DFT results

Compound; Case; Theory; Remark; Result
SrTiO3-based perovskite alloy with 1 La on the Sr sublattice and 1 Al on the Ti sublattice per 4 formula units; lowest arrangement found, (110) film at -2% biaxial strain, space group Pm, pseudocubic axes a ≤ b, single domain at 0 K and fixed strain; PBEsol; "the same calculation in r2SCAN+rVV10 missed its lab check; for one orientation of the dopants; the cell is polar, so this may be a frozen ferroelectric's response; its symmetry isn't settled; omits the quantum motion that keeps real SrTiO3 non-polar"; "out-of-plane dielectric constant between fields of ±1 MV/cm 75.3; induced polarization along the film normal at E = 1 MV/cm (stiffer bias polarity) 6.55 μC/cm²; ESD (1 MV/cm, field normal to film, stiffer sense) 3.12 J/cm³"
α-PbO2-structured TiO2 with 6 Hf replacing Ti for every 8 formula units; one quasi-random cell, stress-free, space group Pc; r²SCAN+rVV10; "not checked against measurements; the α-PbO2-type cell's phonons weren't tested"; "⟨Hf–X⟩ bond length 2.075 Å; CN_eff(Hf) 5.8; ⟨Ti–X⟩ bond length 1.941 Å; CN_eff(Ti) 5.2"
InGaZnO4 (amorphous, quench rate = 270 K/ps); O atom (bonded to 2 In and 1 Zn at 1.99 to 2.09 Å), pristine, quenched model 7; LAK on r²SCAN geometries; "such values missed their lab check; a learned potential made the glass"; ¹⁷O quadrupolar coupling constant C_Q 5.54 MHz
paired Mg_Al and O_N substituents at the 180° DW on (10-10) in wz-AlN; {10-10} inversion domain boundary, IDB* structure, charge state q = 0, defect at (0.333, 0.667, 0) and (-0.333, 0.333, 0) in fractions of the nonpolar parent cell, defect coverage one per 93 Å²; HSE06 on r²SCAN+rVV10 geometries; not checked against measurements; "E_bind (defect–wall, positive when attractive) 0.209 eV; magnitude of the energy change of the defect from one domain to the other 0.000 eV"
reaction Rh(EtCp)* → Rh* + (EtCp)* on Rh(211); -; rev-vdW-DF2; this method puts whole depositions too far uphill; energy change of the surface reaction, each species adsorbed on its own 0.11 eV
bixbyite diindium trioxide; F-H pair (F(i)–H(i)), charge +1, spin 1/2, about C1 symmetry, nucleus: H with 1 O at 0.98 Å, part of the defect, 7.44 Å from the atom with the most spin; HSE06; the defect's images may have set the spin's place; "¹H A-tensor principal component of least magnitude -0.35 MHz; middle principal ¹H HFC value by magnitude -0.51 MHz; ¹H A-tensor principal component of greatest magnitude 0.75 MHz"
polar orthorhombic (Pca21) ZrO2 with Ge on 6.25% of the cation sites; film orientation (111), biaxial strain +1%, one Zr30Ge2O64 SQS, switching path: uniform, via tetragonal; r²SCAN+rVV10; -; "average anion displacement relative to the cations 0.445 Å; mean effective charge of an anion over its switching displacement -1.94 e"
aqueous cleavage of the Si-O bond of Si-OH at a corner of the cube Si8O12, whose other corners bear H (a cluster model of SiO2) by HF2⁻; 3 extra explicit H2O, [etchant] = 1 M, associative pathway; ωB97M-V/SMD//B3LYP-D4; this method missed its lab check; "electronic complexation energy (reactant complex minus separated reactants) -47.0 kJ/mol; ΔE_elec of TS1 (Si–F formation, H transfer) vs. separated reactants -65.3 kJ/mol; Eel(adduct intermediate) − Eel(separated reactants) -72.2 kJ/mol; ΔE(TS2, Si–O cleavage) relative to separated reactants -17.0 kJ/mol; electronic energy of the post-reaction complex with respect to the separated reactants -116.2 kJ/mol"
clean Cu(111) surface; "reaction C4H10N* → C4H9N + H* at a full inhibitor layer of butylamine (bound by BuNH2 → C4H10N* + ½ H2; 6.1 per nm²), supercell area of 1.48 nm²"; r²SCAN+rVV10; -; "qB(reacting C, TS) from Bader charge analysis 0.53 e; qB(reacting N, TS) from Bader charge analysis -1.19 e; qB(reacting H, TS) from Bader charge analysis -0.23 e"
HCl adsorbed on the (110) facet of tetragonal-phase MoSi2 terminated by molybdenum and silicon; -; r²SCAN+rVV10//rev-vdW-DF2; "the same calculation in rev-vdW-DF2 missed its lab check on binding energies; some starts fell apart, so it may be short-lived"; "ΔG of adsorption at 200 °C and a pressure of 10 Pa, harmonic adsorbate model 0.47 eV; ΔG of adsorption at 300 °C and a pressure of 10 Pa, harmonic adsorbate model 0.67 eV; ΔG of adsorption at 400 °C and a pressure of 10 Pa, harmonic adsorbate model 0.88 eV"
ZnO (space group P63mc) with 2.08% H occupancy of the O sites (8.8×10²⁰ H atoms per cm³); neutral dopants in a periodic supercell, lattice constants fixed at the undoped r2SCAN values, 3m site symmetry, without SOC; LAK on r²SCAN geometries; "not checked against measurements; another form is close in energy, and other methods may prefer it"; free-electron-to-donor ratio n/ND 1
amorphous Ga2O3 (a-Ga2O3); "O atom (bonded to 3 Ga; 3.02 Å from the defect) at an O vacancy (charge +2; the missing O was bonded to 3 Ga; nearest metals Ga at 2.2 Å, Ga at 2.4 Å, Ga at 2.7 Å, Ga at 3.4 Å and Ga at 3.5 Å)"; HSE06 on r²SCAN geometries; "such values missed their lab check; a learned potential made the glass"; ¹⁷O quadrupolar coupling constant C_Q 5.25 MHz
heavily doped β-Ga2O3 (C2/m) in which Ti occupies 2.5% of the Ga positions (N_Ti = 9.5×10²⁰ cm⁻³); charge-neutral periodic doping, site bonded to 6 oxygen atoms, cell fixed to the undoped r2SCAN lattice, no spin-orbit interaction; LAK on r²SCAN geometries; "not checked against measurements; dopant states pin the Fermi level, so the carrier count is an estimate"; "fraction of the conduction band edge state on titanium 7.3 %; conduction band edge spin splitting (minority minus majority) 0.018 eV"
untwisted double-layer MoSe2 with staggered AbA BcB stacking order; site order: bottom to top, uppercase = anion; HSE06 on r²SCAN+rVV10 geometries; not checked against measurements; "valence band maximum at the Γ point with respect to the top-surface vacuum level -5.603 eV; share of the VBM partial charge density in layer 1 from the bottom 47 %; share of the VBM partial charge density in layer 2 from the bottom 53 %; CBM energy at the K point referenced to the top-surface vacuum level -3.850 eV; layer 1 contribution to the CBM (layers counted from the bottom) 100 %; layer 2 contribution to the CBM (layers counted from the bottom) 0.00 %"
a-Ta2O5 (4.7 OH/nm²); "tetrakis(dimethylamido)hafnium adsorbed on a full inhibitor layer of butanethiol (bound by BuSH + OH* → C4H9S* + H2O; 3.1 per nm²), 1.27 nm² supercell, gas pressure 10 Pa"; transition-state theory on HSE06-D3(BJ)//r²SCAN+rVV10; "not checked against measurements; one patch of a glass that a learned potential made; the slab has a lower form; with estimated vibrations"; log10 of the equilibrium site occupancy (fraction of sites) by the intact molecule at 250 °C, neglecting reactions -7.7
Si(100)-(2×1)-H phase with all dimers doubly occupied as H–Si–Si–H; "band of the skeletal bend at B bonded to two Cl and Si (mixed with the skeletal bend at Si bonded to B and three Si; motion of the slab's own bonds; one mode per cell) at the reacting site after the step Si-H* + BCl3 → Si-BCl2* + HCl, simulation cell of 1.2 nm²"; r²SCAN+rVV10; "the product may have lower forms; less sure, as it couples to atoms that were held"; assigned motion's contribution to the vibrational band 47 %